formula, space group, system, method, result, measured
TlFeS2, Ima2, transition: Néel, r2SCAN linear response, linear-response Curie–Weiss temperature ΘCW -1553 K; width of the magnon spectrum calculated by linear response 204 meV; spin-wave velocity (linear response) 72.3 km/s, -
Fe2O3 (ferric oxide), "P2_1/m, #11", transition: Néel, r2SCAN linear response, linear-response Curie–Weiss temperature ΘCW -1707 K, "Fe2O3 (α, R-3c): Curie-Weiss temperature -2940 K (from susceptibility well above the Néel temperature)"
Rb2CoPdF6, "P4/mmm, #123", transition: Néel, PBE+U linear response, linear-response Curie–Weiss temperature ΘCW -393 K; width of the magnon spectrum calculated by linear response 193 meV; spin-wave velocity (linear response) 32.2 km/s, -
VTcCl6, "P312, #149", transition: Néel, r2SCAN linear response, linear-response Curie–Weiss temperature ΘCW -300 K; width of the magnon spectrum calculated by linear response 61 meV; spin-wave velocity (linear response) 23.1 km/s, -
ZnMn2Se4, "Fd-3m, #227", transition: Curie, PBE linear response, linear-response Curie–Weiss temperature ΘCW 302 K; width of the magnon spectrum calculated by linear response 51 meV, Curie-Weiss temperature -560 K (spinel)
Li3CrMnP2, "Pmm2, #25", transition: Curie, r2SCAN linear response, linear-response Curie–Weiss temperature ΘCW -2757 K, -
Be2MoSi2N5, "P3m1, #156", transition: Curie, r2SCAN linear response, linear-response Curie–Weiss temperature ΘCW 540 K; width of the magnon spectrum calculated by linear response 483 meV, -
CsRbFe2Te4, "P2/c, #13", -, r2SCAN linear response, linear-response Curie–Weiss temperature ΘCW -1589 K, -